Formula	Symmetry	Functional	Remark	Average electron effective mass [mₑ]
Mg₂Nb₂O₇	C2/m	GGA-PBEsol	-	1.88
TlSrSCl	R3m	r2SCAN meta-GGA	doubtful	1.17
BaAg₂Cl₈	I422	MS0	-	1.01
BiSbO₄	P1	GGA-PBEsol	-	0.88
Zn₅NiO₆	C2/m	AK13	-	0.27
KNa₂Au₃C₆	C2/m	WC	-	0.32
Mg₂PbGeSb₄	I4̄	HSE06 hybrid DFT	-	0.05
ordered Ga₀.₆₂₅Al₀.₃₇₅P	P3m1	r2SCAN meta-GGA	-	0.33